Computed values

Q: What does rev-vdW-DF2 give for a supported Re cluster of 2 atoms on α-SiO2(101) (cristobalite) with 4.9 single SiOH/nm² (best structure from the search, no reaction with the substrate) (remark: the same calculation in r2SCAN+rVV10 missed its lab check; rests on an intact structure that is metastable against reacting with the surface)?
A: The binding energy per atom against isolated adatoms (positive if bound) is 2.35 eV, the energy to detach one atom as an isolated adatom is 4.69 eV, the energy per atom relative to the bulk metal is 5.47 eV and the binding energy per atom against free atoms (positive if bound) is 2.61 eV.

Q: What does rev-vdW-DF2 give for a 3-atom Pt cluster on Si(111), with one CH3 on each top Si atom (lowest form found, unreacted with the surface) (remark: the same calculation in r2SCAN+rVV10 missed its lab check; may include a change of the surface itself; includes the cost of undoing the adatoms' reaction with the surface; includes a reaction with the surface; rests on an intact structure that is metastable against reacting with the surface)?
A: The binding energy per atom against isolated adatoms (positive if bound) is -0.78 eV.